Relaxed structures from a DFT study of the reaction Ta-N-H* + TaCl5 → Ta-N-TaCl4* + HCl (next cycle's ligand exchange; following N-H* + TaCl5 → N-TaCl4* + HCl and then N-TaCl4* + NH3 → N-TaCl3(NH2)* + HCl and then N-TaCl3(NH2)* + NH3 → N-TaCl2(NH2)2* + HCl and then N-TaCl2(NH2)2* + NH3 → N-TaCl(NH2)3* + HCl and then N-TaCl(NH2)3* + NH3 → N-Ta(NH2)4* + HCl; the grafted Ta is bonded to one NH of the surface) on β-Si3N4(0001) with 6.0 NH2 and 6.0 NH per nm²

They can include metastable forms, forms that only their symmetry keeps from distorting, and reference structures, such as a clean host or a free molecule. Many lattices were held, and may come from another functional. Learned potentials proposed many of the starting structures, and made any amorphous part.

A slab (4 Cl, 51 H, 73 N, 45 Si and 2 Ta atoms), relaxed in r2SCAN+rVV10 with the first 60 atoms held:
175
Lattice="13.1581 0 0 -6.5791 11.3953 0 0 0 27.5" pbc="T T F"
H 10.907 0.976 6
H 6.859 1.361 6
H 1.971 1.461 6
H 4.328 4.775 6
H 0.28 5.159 6
H 8.55 5.26 6
H -2.251 8.573 6
H 6.859 8.958 6
H 1.971 9.058 6
H 4.546 1.866 6.36
H -0.657 2.727 6.36
H 9.268 3.005 6.359
H -2.033 5.664 6.36
H 5.922 6.525 6.36
H 2.69 6.803 6.359
H 4.546 9.463 6.36
H -0.657 10.323 6.36
H -3.89 10.602 6.359
N 8.772 0 7.197
Si 10.487 0.212 7.197
Si 7.731 1.378 7.197
Si 1.52 2.207 7.197
N -0.203 2.392 7.197
N 4.609 2.426 7.197
N 8.752 2.779 7.197
N 2.193 3.798 7.197
Si 3.908 4.011 7.197
Si 1.152 5.177 7.197
Si 8.099 6.006 7.197
N -1.97 6.225 7.197
N 6.376 6.19 7.197
N 2.173 6.577 7.197
N -4.386 7.597 7.197
Si -2.672 7.809 7.197
Si 7.731 8.975 7.197
Si 1.52 9.804 7.197
N -0.203 9.989 7.197
N 4.609 10.023 7.197
N -4.406 10.375 7.197
N 4.386 0 8.649
N 10.985 1.02 8.649
N 1.97 1.372 8.649
N 6.782 1.406 8.649
Si 5.059 1.591 8.649
Si -1.152 2.42 8.649
Si 9.251 3.586 8.649
N -2.193 3.798 8.649
N 4.406 4.818 8.649
N 0.203 5.205 8.649
N 8.549 5.171 8.649
Si -1.52 5.39 8.649
Si 5.427 6.218 8.649
Si 2.672 7.384 8.649
N 4.386 7.597 8.649
N -2.173 8.617 8.649
N 1.97 8.969 8.649
N 6.782 9.003 8.649
Si 5.059 9.188 8.649
Si -1.152 10.017 8.649
Si -3.908 11.183 8.649
Si 10.492 0.201 10.101
Si 7.739 1.391 10.102
Si 1.506 2.207 10.102
N -0.218 2.392 10.094
N 4.618 2.414 10.096
N 8.76 2.793 10.095
N 2.193 3.798 10.129
Si 3.913 3.998 10.101
Si 1.158 5.186 10.1
Si 8.086 6.007 10.103
N -1.962 6.212 10.094
N 6.359 6.192 10.096
N 2.183 6.588 10.095
N -4.385 7.598 10.13
Si -2.664 7.798 10.102
Si 7.739 8.986 10.101
Si 1.505 9.805 10.097
N -0.219 9.988 10.094
N 4.615 10.008 10.096
N -4.399 10.389 10.095
N 2.192 11.394 10.127
N 4.386 0.003 11.646
N 10.991 1.003 11.551
N 1.954 1.375 11.555
N 6.796 1.421 11.554
Si 5.078 1.589 11.558
Si -1.162 2.408 11.557
Si 9.245 3.606 11.558
N -2.193 3.797 11.647
N 4.407 4.803 11.557
N 0.215 5.22 11.551
N 8.529 5.178 11.557
Si -1.507 5.385 11.557
Si 5.419 6.204 11.558
Si 2.667 7.395 11.553
N -2.168 8.603 11.555
N 1.95 8.969 11.554
N 6.794 9.012 11.556
Si 5.076 9.183 11.554
Si -1.166 10.009 11.553
Si -3.912 11.199 11.557
N 4.385 7.595 11.659
N -0.159 2.406 12.938
N 4.578 2.453 12.945
N 8.743 2.739 12.94
N 6.424 6.214 12.941
N -2.018 6.254 12.932
N -0.157 10.037 12.934
N 4.567 10.061 12.932
N -4.403 10.321 12.939
Si 10.48 0.241 13.019
Si 7.721 1.374 13.02
Si 1.536 2.202 13.02
Si 3.899 4.016 13.016
Si 1.13 5.144 13.019
Si 8.122 6.002 13.029
N 2.176 6.517 12.953
Si -2.684 7.824 13.017
Si 7.727 8.959 13.015
Si 1.536 9.843 12.994
N 8.778 0.013 13.152
N 2.195 3.793 13.168
N 8.769 7.596 13.181
H 4.167 1.819 13.633
H 9.494 2.7 13.63
H -0.499 3.086 13.622
H -2.403 5.622 13.635
H 2.977 6.377 13.579
H 6.077 6.878 13.632
H -3.647 10.271 13.624
H -0.485 10.736 13.604
H 4.252 9.437 13.667
H 1.826 7.907 14.099
N 10.885 1.13 14.433
N 6.751 1.255 14.441
N 2.109 1.383 14.427
N 4.321 4.933 14.427
N 0.116 5.035 14.401
N 8.683 5.186 14.434
N -2.22 8.731 14.416
H -1.228 8.944 14.435
N 1.964 8.903 14.397
N 6.725 8.927 14.442
H 1.812 0.428 14.568
H 11.849 1.35 14.636
H 8.39 4.237 14.613
H 5.306 5.135 14.553
H -0.518 5.795 14.606
H 6.185 9.773 14.586
H 6.108 2.002 14.66
H 7.271 0.938 15.252
H 10.358 0.862 15.254
H 2.047 1.918 15.284
H 3.926 4.554 15.28
H 0.58 4.747 15.252
H 8.755 5.731 15.282
H -2.51 8.287 15.282
H 7.281 8.734 15.27
H 4.795 8.397 15.697
H 2.157 6.23 16.292
Ta 2.211 8.904 16.303
N 4.143 8.571 16.459
H -0.563 9.001 16.479
N 1.516 6.971 16.562
N 2.213 10.841 16.855
Cl -1.629 6.373 17.123
H 3.1 11.262 17.109
N 0.166 9.005 17.188
H 4.605 8.421 17.349
H 1.484 11.321 17.366
H -0.041 9.749 17.845
Ta 0.378 7.052 18.135
Cl 1.019 4.963 18.903
Cl 2.308 8.308 19.096
Cl -0.775 7.849 20.043

A slab (4 Cl, 51 H, 73 N, 45 Si and 2 Ta atoms), relaxed in r2SCAN+rVV10 with the first 60 atoms held:
175
Lattice="13.1581 0 0 -6.5791 11.3953 0 0 0 27.5" pbc="T T F"
H 10.907 0.976 6
H 6.859 1.361 6
H 1.971 1.461 6
H 4.328 4.775 6
H 0.28 5.159 6
H 8.55 5.26 6
H -2.251 8.573 6
H 6.859 8.958 6
H 1.971 9.058 6
H 4.546 1.866 6.36
H -0.657 2.727 6.36
H 9.268 3.005 6.359
H -2.033 5.664 6.36
H 5.922 6.525 6.36
H 2.69 6.803 6.359
H 4.546 9.463 6.36
H -0.657 10.323 6.36
H -3.89 10.602 6.359
N 8.772 0 7.197
Si 10.487 0.212 7.197
Si 7.731 1.378 7.197
Si 1.52 2.207 7.197
N -0.203 2.392 7.197
N 4.609 2.426 7.197
N 8.752 2.779 7.197
N 2.193 3.798 7.197
Si 3.908 4.011 7.197
Si 1.152 5.177 7.197
Si 8.099 6.006 7.197
N -1.97 6.225 7.197
N 6.376 6.19 7.197
N 2.173 6.577 7.197
N -4.386 7.597 7.197
Si -2.672 7.809 7.197
Si 7.731 8.975 7.197
Si 1.52 9.804 7.197
N -0.203 9.989 7.197
N 4.609 10.023 7.197
N -4.406 10.375 7.197
N 4.386 0 8.649
N 10.985 1.02 8.649
N 1.97 1.372 8.649
N 6.782 1.406 8.649
Si 5.059 1.591 8.649
Si -1.152 2.42 8.649
Si 9.251 3.586 8.649
N -2.193 3.798 8.649
N 4.406 4.818 8.649
N 0.203 5.205 8.649
N 8.549 5.171 8.649
Si -1.52 5.39 8.649
Si 5.427 6.218 8.649
Si 2.672 7.384 8.649
N 4.386 7.597 8.649
N -2.173 8.617 8.649
N 1.97 8.969 8.649
N 6.782 9.003 8.649
Si 5.059 9.188 8.649
Si -1.152 10.017 8.649
Si -3.908 11.183 8.649
N 8.772 -0.001 10.132
Si 10.493 0.202 10.102
Si 7.738 1.392 10.103
Si 1.505 2.208 10.102
N -0.22 2.392 10.095
N 4.619 2.415 10.096
N 8.761 2.792 10.095
N 2.192 3.799 10.129
Si 3.912 3.998 10.101
Si 1.157 5.188 10.103
Si 8.086 6.006 10.103
N -1.962 6.212 10.094
N 6.36 6.191 10.095
N 2.183 6.589 10.095
N -4.386 7.597 10.129
Si -2.665 7.796 10.098
Si 7.739 8.987 10.101
Si 1.506 9.805 10.098
N -0.218 9.989 10.092
N 4.614 10.009 10.096
N -4.401 10.391 10.095
N -2.171 8.604 11.547
Si -1.171 10.01 11.547
N 4.383 0.005 11.643
N 10.99 1.003 11.554
N 1.952 1.378 11.556
N 6.796 1.419 11.557
Si 5.077 1.59 11.558
Si -1.162 2.409 11.559
Si 9.246 3.605 11.558
N -2.192 3.8 11.648
N 4.408 4.803 11.555
N 0.217 5.225 11.557
N 8.529 5.176 11.556
Si -1.505 5.388 11.559
Si 5.42 6.203 11.557
Si 2.671 7.396 11.554
N 1.951 8.969 11.556
N 6.794 9.013 11.555
Si 5.076 9.183 11.553
Si -3.915 11.201 11.556
N 4.388 7.596 11.655
N -0.157 2.417 12.94
N 4.578 2.454 12.945
N 8.75 2.73 12.938
N 6.423 6.211 12.939
N -2.02 6.26 12.934
N -0.159 10.042 12.925
N 4.568 10.059 12.931
N -4.405 10.322 12.937
Si 10.482 0.239 13.024
Si 7.723 1.37 13.022
Si 1.538 2.21 13.021
Si 3.903 4.02 13.017
Si 1.14 5.154 13.024
Si 8.12 6.002 13.028
N 2.185 6.525 12.953
Si -2.693 7.829 13.008
Si 7.724 8.961 13.016
Si 1.529 9.832 12.995
N 8.777 0.002 13.173
N 2.199 3.8 13.17
N 8.764 7.597 13.175
H 4.156 1.822 13.629
H 9.503 2.692 13.626
H -0.498 3.09 13.628
H -2.417 5.629 13.632
H 2.984 6.395 13.581
H 6.071 6.862 13.638
H -3.643 10.265 13.617
H -0.491 10.733 13.601
H 4.282 9.435 13.679
H 1.753 7.906 14.204
N 10.888 1.129 14.433
N 6.749 1.269 14.445
N 2.115 1.382 14.42
N 4.329 4.941 14.42
N 0.146 5.082 14.421
N 8.685 5.185 14.43
N -2.226 8.764 14.382
H -1.222 8.91 14.38
N 1.91 8.909 14.435
N 6.733 8.931 14.45
H 1.828 0.421 14.547
H 11.851 1.355 14.634
H 6.093 2.017 14.624
H 8.394 4.235 14.609
H 5.314 5.113 14.577
H -0.523 5.823 14.583
H 6.195 9.778 14.599
H 10.351 0.885 15.257
H 7.293 1.037 15.269
H 2.062 1.903 15.285
H 3.876 4.625 15.269
H 0.617 4.854 15.287
H 8.769 5.729 15.278
H -2.512 8.347 15.263
H 7.298 8.743 15.273
H 4.709 8.476 15.725
H -0.585 9.633 16.018
Ta 2.179 9.271 16.315
N 4.107 8.838 16.462
N 0.067 9.801 16.782
Cl -1.321 6.762 16.911
N 2.481 11.145 16.963
H -0.171 10.722 17.138
H 9.993 0.038 17.233
H 4.657 8.913 17.312
H 8.393 0.222 17.563
N 1.523 7.875 17.559
H 2.064 7.076 17.872
Ta -0.254 8.314 18.376
Cl -2.435 9.241 18.601
Cl 0.529 10.016 19.805
Cl -0.039 6.722 20.036

A slab (4 Cl, 51 H, 73 N, 45 Si and 2 Ta atoms), relaxed in r2SCAN+rVV10 with the first 60 atoms held:
175
Lattice="13.1581 0 0 -6.5791 11.3953 0 0 0 27.5" pbc="T T F"
H 10.907 0.976 6
H 6.859 1.361 6
H 1.971 1.461 6
H 4.328 4.775 6
H 0.28 5.159 6
H 8.55 5.26 6
H -2.251 8.573 6
H 6.859 8.958 6
H 1.971 9.058 6
H 4.546 1.866 6.36
H -0.657 2.727 6.36
H 9.268 3.005 6.359
H -2.033 5.664 6.36
H 5.922 6.525 6.36
H 2.69 6.803 6.359
H 4.546 9.463 6.36
H -0.657 10.323 6.36
H -3.89 10.602 6.359
N 8.772 0 7.197
Si 10.487 0.212 7.197
Si 7.731 1.378 7.197
Si 1.52 2.207 7.197
N -0.203 2.392 7.197
N 4.609 2.426 7.197
N 8.752 2.779 7.197
N 2.193 3.798 7.197
Si 3.908 4.011 7.197
Si 1.152 5.177 7.197
Si 8.099 6.006 7.197
N -1.97 6.225 7.197
N 6.376 6.19 7.197
N 2.173 6.577 7.197
N -4.386 7.597 7.197
Si -2.672 7.809 7.197
Si 7.731 8.975 7.197
Si 1.52 9.804 7.197
N -0.203 9.989 7.197
N 4.609 10.023 7.197
N -4.406 10.375 7.197
N 4.386 0 8.649
N 10.985 1.02 8.649
N 1.97 1.372 8.649
N 6.782 1.406 8.649
Si 5.059 1.591 8.649
Si -1.152 2.42 8.649
Si 9.251 3.586 8.649
N -2.193 3.798 8.649
N 4.406 4.818 8.649
N 0.203 5.205 8.649
N 8.549 5.171 8.649
Si -1.52 5.39 8.649
Si 5.427 6.218 8.649
Si 2.672 7.384 8.649
N 4.386 7.597 8.649
N -2.173 8.617 8.649
N 1.97 8.969 8.649
N 6.782 9.003 8.649
Si 5.059 9.188 8.649
Si -1.152 10.017 8.649
Si -3.908 11.183 8.649
N 8.771 0.001 10.136
Si 10.494 0.2 10.105
Si 7.737 1.392 10.105
Si 1.504 2.207 10.102
N -0.221 2.389 10.096
N 4.621 2.416 10.096
N 8.76 2.792 10.094
N 2.194 3.798 10.13
Si 3.914 3.999 10.103
Si 1.159 5.186 10.1
Si 8.087 6.006 10.103
N -1.96 6.212 10.094
N 6.36 6.187 10.095
N 2.182 6.589 10.093
N -4.385 7.596 10.127
Si -2.664 7.797 10.102
Si 7.74 8.986 10.1
Si 1.505 9.806 10.097
N -0.219 9.992 10.093
N 4.615 10.007 10.097
N -4.398 10.389 10.09
Si 2.672 7.399 11.547
Si -1.171 10.01 11.548
Si -3.914 11.2 11.549
N 4.383 0.005 11.636
N 10.992 0.994 11.564
N 1.947 1.376 11.554
N 6.796 1.427 11.567
Si 5.074 1.588 11.556
Si -1.164 2.404 11.56
Si 9.252 3.604 11.554
N -2.189 3.798 11.643
N 4.412 4.799 11.562
N 0.216 5.215 11.553
N 8.531 5.173 11.556
Si -1.504 5.386 11.556
Si 5.423 6.205 11.56
N -2.165 8.601 11.553
N 1.947 8.97 11.552
N 6.8 9.018 11.551
Si 5.083 9.18 11.556
N 4.389 7.593 11.65
N -0.165 2.412 12.945
N 4.548 2.437 12.947
N 8.782 2.715 12.932
N 6.425 6.219 12.943
N -2.005 6.256 12.936
N 2.18 6.508 12.931
N -0.159 10.05 12.92
N 4.555 10.042 12.934
N -4.395 10.324 12.928
Si 10.485 0.22 13.033
Si 7.735 1.369 13.024
Si 1.529 2.199 13.021
Si 3.894 4.017 13.018
Si 1.137 5.144 13.016
Si 8.125 6.007 13.024
Si -2.678 7.824 13.021
Si 7.733 8.965 13.019
Si 1.529 9.826 13
N 2.191 3.789 13.176
N -4.382 7.598 13.169
N 2.2 11.393 13.192
H 4.07 1.803 13.593
H 9.543 2.679 13.611
H -0.508 3.082 13.634
H -2.405 5.628 13.635
H 2.954 6.427 13.594
H 6.094 6.909 13.62
H -3.644 10.287 13.617
H -0.531 10.654 13.65
H 4.3 9.415 13.693
H 1.571 7.888 14.103
N 2.104 1.369 14.421
H 5.976 2.022 14.396
N 4.34 4.913 14.443
N 0.151 5.092 14.429
N 8.694 5.174 14.422
N -2.234 8.724 14.427
N 1.863 8.845 14.392
N 6.744 8.918 14.407
N 10.908 1.091 14.457
N 6.761 1.378 14.463
H 8.377 4.221 14.542
H 5.326 5.14 14.52
H 1.803 0.413 14.555
H 11.873 1.319 14.648
H -0.475 5.87 14.593
H -1.248 8.852 14.614
H 6.087 9.654 14.606
H 7.085 8.472 15.245
H 10.384 0.859 15.291
H 7.32 1.647 15.269
H 2.048 1.896 15.283
H 4.041 4.434 15.287
H 0.67 4.881 15.273
H 8.589 5.697 15.283
H -2.73 8.447 15.266
H 3.611 6.587 15.959
H 0.888 11.153 15.953
Ta 2.149 8.867 16.299
H 4.567 10.121 16.278
N 4.212 9.173 16.395
N 1.436 10.662 16.661
N 3.232 6.988 16.824
Cl 6.429 6.703 16.884
N 0.628 7.717 16.907
H -0.274 8.15 17.074
H 2.773 6.247 17.342
H 0.67 6.85 17.422
H 1.408 11.146 17.549
Ta 4.786 8.055 17.893
Cl 6.306 9.585 18.731
Cl 2.818 9.107 19.005
Cl 4.529 6.461 19.624

A slab (4 Cl, 51 H, 73 N, 45 Si and 2 Ta atoms), relaxed in r2SCAN+rVV10 with the first 60 atoms held:
175
Lattice="13.1581 0 0 -6.5791 11.3953 0 0 0 27.5" pbc="T T F"
H 10.907 0.976 6
H 6.859 1.361 6
H 1.971 1.461 6
H 4.328 4.775 6
H 0.28 5.159 6
H 8.55 5.26 6
H -2.251 8.573 6
H 6.859 8.958 6
H 1.971 9.058 6
H 4.546 1.866 6.36
H -0.657 2.727 6.36
H 9.268 3.005 6.359
H -2.033 5.664 6.36
H 5.922 6.525 6.36
H 2.69 6.803 6.359
H 4.546 9.463 6.36
H -0.657 10.323 6.36
H -3.89 10.602 6.359
N 8.772 0 7.197
Si 10.487 0.212 7.197
Si 7.731 1.378 7.197
Si 1.52 2.207 7.197
N -0.203 2.392 7.197
N 4.609 2.426 7.197
N 8.752 2.779 7.197
N 2.193 3.798 7.197
Si 3.908 4.011 7.197
Si 1.152 5.177 7.197
Si 8.099 6.006 7.197
N -1.97 6.225 7.197
N 6.376 6.19 7.197
N 2.173 6.577 7.197
N -4.386 7.597 7.197
Si -2.672 7.809 7.197
Si 7.731 8.975 7.197
Si 1.52 9.804 7.197
N -0.203 9.989 7.197
N 4.609 10.023 7.197
N -4.406 10.375 7.197
N 4.386 0 8.649
N 10.985 1.02 8.649
N 1.97 1.372 8.649
N 6.782 1.406 8.649
Si 5.059 1.591 8.649
Si -1.152 2.42 8.649
Si 9.251 3.586 8.649
N -2.193 3.798 8.649
N 4.406 4.818 8.649
N 0.203 5.205 8.649
N 8.549 5.171 8.649
Si -1.52 5.39 8.649
Si 5.427 6.218 8.649
Si 2.672 7.384 8.649
N 4.386 7.597 8.649
N -2.173 8.617 8.649
N 1.97 8.969 8.649
N 6.782 9.003 8.649
Si 5.059 9.188 8.649
Si -1.152 10.017 8.649
Si -3.908 11.183 8.649
N 8.772 -0.001 10.137
Si 10.494 0.202 10.104
Si 7.738 1.391 10.105
Si 1.505 2.208 10.102
N -0.22 2.392 10.094
N 4.621 2.415 10.095
N 8.76 2.792 10.096
N 2.192 3.799 10.127
Si 3.913 3.998 10.098
Si 1.157 5.188 10.102
Si 8.088 6.006 10.104
N -1.963 6.212 10.094
N 6.364 6.193 10.091
N 2.182 6.589 10.092
N -4.385 7.598 10.133
Si -2.665 7.797 10.102
Si 7.739 8.988 10.103
Si 1.504 9.806 10.098
N -0.22 9.99 10.093
N 4.615 10.009 10.096
N -4.4 10.391 10.096
N 4.413 4.806 11.545
Si 5.422 6.206 11.55
Si 2.672 7.399 11.546
Si -1.173 10.012 11.549
N 4.381 0.006 11.643
N 10.994 0.999 11.559
N 1.951 1.381 11.557
N 6.799 1.418 11.562
Si 5.079 1.591 11.559
Si -1.16 2.409 11.558
Si 9.247 3.6 11.56
N -2.192 3.798 11.645
N 0.215 5.229 11.556
N 8.532 5.174 11.558
Si -1.507 5.386 11.557
N 4.388 7.595 11.646
N -2.168 8.602 11.556
N 1.944 8.967 11.555
N 6.795 9.018 11.559
Si 5.077 9.182 11.554
Si -3.916 11.205 11.558
N -0.149 2.438 12.934
N 4.574 2.457 12.942
N 8.764 2.715 12.94
N 6.429 6.231 12.926
N -2.025 6.251 12.935
N 2.19 6.523 12.943
N -0.166 10.046 12.926
N 4.555 10.042 12.934
N -4.408 10.329 12.941
Si 10.486 0.229 13.028
Si 7.726 1.362 13.03
Si 1.545 2.218 13.023
Si 3.907 4.028 13.008
Si 1.139 5.156 13.022
Si 8.121 6.009 13.024
Si -2.682 7.827 13.021
Si 7.725 8.965 13.022
Si 1.521 9.823 13.001
N 2.204 3.809 13.161
N -4.387 7.603 13.184
N 2.199 11.386 13.198
H 4.148 1.83 13.627
H 9.514 2.675 13.633
H -0.483 3.12 13.618
H -2.442 5.62 13.622
H 3.001 6.372 13.55
H 6.075 6.879 13.629
H -3.657 10.297 13.631
H -0.505 10.733 13.601
H 4.279 9.412 13.68
H 1.704 7.863 14.116
N 10.95 1.121 14.423
N 6.732 1.286 14.442
N 2.117 1.407 14.432
N 4.354 4.959 14.395
N 0.151 5.103 14.425
N 8.671 5.177 14.429
N -2.221 8.721 14.428
N 1.856 8.854 14.414
H 11.928 1.382 14.466
H 5.349 5.095 14.534
H -0.545 5.826 14.542
H -1.229 8.877 14.55
N 6.733 8.923 14.451
H 1.8 0.465 14.608
H 6.073 2.04 14.587
H 8.361 4.223 14.556
H 6.169 9.751 14.611
H 10.678 0.636 15.274
H 7.253 1.089 15.289
H 2.11 1.969 15.275
H 3.937 4.607 15.253
H 0.651 4.923 15.29
H 8.58 5.699 15.292
H -2.638 8.378 15.285
H 7.283 8.716 15.279
H 3.9 6.977 15.428
H 4.925 8.042 16.09
H -0.099 10.413 16.051
N 3.982 7.671 16.182
Ta 2.235 9.087 16.294
N 0.616 10.153 16.722
N 3.529 10.487 16.838
H 9.814 0.018 17.118
Cl 2.468 4.691 17.116
H 4.354 10.215 17.369
Cl 5.58 5.346 17.583
N 1.946 7.647 17.637
H 0.348 10.514 17.632
Ta 3.602 6.604 18.034
H 1.093 7.512 18.169
Cl 4.988 8.293 18.961
Cl 2.927 6.05 20.178

A slab (4 Cl, 51 H, 73 N, 45 Si and 2 Ta atoms), relaxed in r2SCAN+rVV10 with the first 60 atoms held:
175
Lattice="13.1581 0 0 -6.5791 11.3953 0 0 0 27.5" pbc="T T F"
H 10.907 0.976 6
H 6.859 1.361 6
H 1.971 1.461 6
H 4.328 4.775 6
H 0.28 5.159 6
H 8.55 5.26 6
H -2.251 8.573 6
H 6.859 8.958 6
H 1.971 9.058 6
H 4.546 1.866 6.36
H -0.657 2.727 6.36
H 9.268 3.005 6.359
H -2.033 5.664 6.36
H 5.922 6.525 6.36
H 2.69 6.803 6.359
H 4.546 9.463 6.36
H -0.657 10.323 6.36
H -3.89 10.602 6.359
N 8.772 0 7.197
Si 10.487 0.212 7.197
Si 7.731 1.378 7.197
Si 1.52 2.207 7.197
N -0.203 2.392 7.197
N 4.609 2.426 7.197
N 8.752 2.779 7.197
N 2.193 3.798 7.197
Si 3.908 4.011 7.197
Si 1.152 5.177 7.197
Si 8.099 6.006 7.197
N -1.97 6.225 7.197
N 6.376 6.19 7.197
N 2.173 6.577 7.197
N -4.386 7.597 7.197
Si -2.672 7.809 7.197
Si 7.731 8.975 7.197
Si 1.52 9.804 7.197
N -0.203 9.989 7.197
N 4.609 10.023 7.197
N -4.406 10.375 7.197
N 4.386 0 8.649
N 10.985 1.02 8.649
N 1.97 1.372 8.649
N 6.782 1.406 8.649
Si 5.059 1.591 8.649
Si -1.152 2.42 8.649
Si 9.251 3.586 8.649
N -2.193 3.798 8.649
N 4.406 4.818 8.649
N 0.203 5.205 8.649
N 8.549 5.171 8.649
Si -1.52 5.39 8.649
Si 5.427 6.218 8.649
Si 2.672 7.384 8.649
N 4.386 7.597 8.649
N -2.173 8.617 8.649
N 1.97 8.969 8.649
N 6.782 9.003 8.649
Si 5.059 9.188 8.649
Si -1.152 10.017 8.649
Si -3.908 11.183 8.649
Si 10.491 0.201 10.101
Si 7.74 1.39 10.101
Si 1.504 2.208 10.102
N -0.221 2.394 10.096
N 4.617 2.414 10.094
N 8.76 2.793 10.095
N 2.191 3.799 10.132
Si 3.913 3.999 10.103
Si 1.156 5.188 10.103
Si 8.086 6.006 10.104
N -1.961 6.211 10.095
N 6.36 6.189 10.096
N 2.184 6.587 10.092
N -4.384 7.596 10.13
Si -2.663 7.797 10.103
Si 7.741 8.986 10.099
Si 1.503 9.802 10.1
N -0.22 9.985 10.095
N 4.616 10.01 10.094
N -4.399 10.388 10.091
N 2.192 11.391 10.127
Si 2.678 7.399 11.544
Si 5.081 9.185 11.55
Si -3.911 11.2 11.549
N 10.985 1.004 11.555
N 1.949 1.375 11.554
N 6.796 1.419 11.552
Si 5.079 1.582 11.551
Si -1.167 2.408 11.559
Si 9.242 3.604 11.558
N -2.195 3.8 11.649
N 4.412 4.799 11.563
N 0.216 5.231 11.562
N 8.524 5.177 11.56
Si -1.508 5.388 11.561
Si 5.422 6.204 11.559
N 4.392 7.597 11.645
N -2.167 8.595 11.56
N 1.941 8.962 11.557
N 6.798 9.015 11.551
Si -1.168 10.003 11.555
N -2.193 11.394 11.636
N -0.163 2.414 12.941
N 4.571 2.435 12.938
N 8.746 2.728 12.936
N -2.028 6.25 12.942
N 2.217 6.506 12.944
N -0.167 10.033 12.94
N 4.558 10.058 12.919
N -4.398 10.324 12.927
Si 10.469 0.23 13.019
Si 7.717 1.368 13.021
Si 1.532 2.2 13.021
Si 3.903 3.999 13.014
Si 1.148 5.149 13.021
Si 8.112 6.004 13.031
N 6.414 6.221 12.951
Si -2.69 7.825 13.027
Si 7.727 8.967 13.014
Si 1.525 9.828 13.006
N 8.767 0.002 13.157
N 2.196 3.789 13.168
N 8.761 7.598 13.185
H 3.032 6.35 13.544
H 4.168 1.801 13.628
H 9.492 2.695 13.632
H -0.504 3.08 13.635
H -2.467 5.618 13.616
H 6.063 6.88 13.648
H -3.641 10.274 13.61
H -0.487 10.745 13.601
H 4.304 9.427 13.673
H 1.959 7.882 14.051
N 10.888 1.103 14.442
N 6.743 1.261 14.437
N 2.098 1.374 14.426
N 0.149 5.106 14.422
N 8.692 5.172 14.425
N -2.252 8.731 14.423
N 1.968 8.876 14.392
N 6.714 8.991 14.416
N 4.331 4.867 14.456
H -0.562 5.822 14.503
H -1.306 9.062 14.543
H 1.809 0.414 14.555
H 11.854 1.325 14.635
H 8.366 4.224 14.562
H 5.306 5.128 14.559
H 6.244 9.876 14.559
H 6.111 2.016 14.661
H 7.253 0.928 15.248
H 10.374 0.829 15.269
H 2.021 1.9 15.287
H 4.033 4.368 15.29
H 0.635 4.969 15.299
H 8.601 5.704 15.282
H -2.72 8.52 15.293
H 7.16 8.671 15.269
H 3.326 6.333 15.725
H -0.267 7.834 16.065
H 4.879 9.326 16.103
N 3.402 7.156 16.326
Ta 2.192 8.842 16.302
Cl 6.466 6.618 16.807
N 0.42 8.103 16.759
N 1.903 10.756 16.83
N 4.273 9.347 16.923
H 0.974 11.016 17.148
H 2.572 11.377 17.266
H 4.508 10.156 17.488
H 0.125 7.825 17.686
Ta 4.522 7.382 17.882
Cl 4.156 5.372 18.977
Cl 2.513 8.29 19.028
Cl 5.847 8.595 19.439
